Simulation summary

| compound | case | method | remark | result |
|---|---|---|---|---|
| amorphous HfO<sub>2</sub> surface bearing 6.7 OH groups per nm² | reaction TiCl4 → TiCl3* + Cl*, 1.19 nm² surface unit cell, gas-phase pressure of 10 Pa | transition-state theory on ωB97M-V//r²SCAN+rVV10 | r2SCAN+rVV10 missed its lab check on sticking probabilities; a lower path may exist; a proton moves first, over the path's highest saddle; includes a surface proton's move; one patch of a glass that a learned potential made; other bonds change too; the adsorbed molecule has a nearly broken bond; the product can fall back, so it assumes a further step that takes 1 s | log10 of the net rate per site in s⁻¹, ignoring competing reactions (150 °C) -4.7; log10 of the net rate per site in s⁻¹, ignoring competing reactions (250 °C) -3.8; log10 of the net rate per site in s⁻¹, ignoring competing reactions (350 °C) -3.2; log10 of the net rate per site in s⁻¹, ignoring competing reactions (450 °C) -2.8 |
| surface-bound CH<sub>3</sub>CHCHC on silicon-terminated CoSi<sub>2</sub>(111) | - | optB88-vdW//rev-vdW-DF2 | the same calculation in rev-vdW-DF2 missed its lab check | formation energy (against CH4(g) and H2(g)) 4.12 eV |
| gas-phase ligand exchange Ru(Me-amd)2(CO)2 + Si2H6 → RuH(Me-amd)(CO)2 + CH3NC(CH3)N(CH3)SiH2SiH3 | Me-amd: N,N'-dimethylacetamidinate | PW6B95-D3(BJ)//ωB97X-D3(BJ) | not checked against measurements | transition-state enthalpy at 298 K (relative to the separated reactants, singlet path, step 1 of 2) 55.3 kJ/mol |
| monoclinic HfO2(010) between TiN(001) electrodes | N atom (bonded to 5 Ti at 2.06 to 2.15 Å and 1 Y at 2.87 Å; bonded to the added Y; in the electrode's outer plane) at Y on Hf's site (2.8 Å into the monoclinic HfO2(010) from the electrode's outer plane) in a stack | LAK ΔSCF on r²SCAN geometries | atoms' shifts narrowly missed their lab check; one small model of the interface; the stack has a lower, rebuilt form | core-level N 1s binding energy (from the Fermi level, calibrated to one measured line) 396.72 eV; core-level N 1s binding-energy shift (relative to the mean line inside the electrode without the defect) -0.25 eV |
| Al(CH3) adsorbed on Ru(10-11) | - | r²SCAN+rVV10//rev-vdW-DF2 | the same calculation in rev-vdW-DF2 missed its lab check | formation energy (against Al(s), CH4(g) and H2(g)) -1.59 eV |
| tetragonal P42/nmc ZrO<sub>2</sub> with Gd and Ta substituting 12.5% and 12.5% of the cations, respectively | 0 GPa, Zr<sub>24</sub>Gd<sub>4</sub>Ta<sub>4</sub>O<sub>64</sub> quasirandom supercell, single configuration | DFT-LDA | not checked against measurements | mean optical permittivity 5.51 |
| gaseous Ru(acac)(CO)2⁻ | singlet, anion of: (acetylacetonato)dicarbonylruthenium | ωB97X-D3(BJ) | - | zero-point energy 3.538 eV |
| the gas-phase reaction RhCp(CO)(NCMe) → RhCp(NCMe) + CO | NCMe: acetonitrile | r²SCAN-D4//PBE0-D3(BJ) | not checked against measurements | bond dissociation enthalpy at 298 K 239.9 kJ/mol |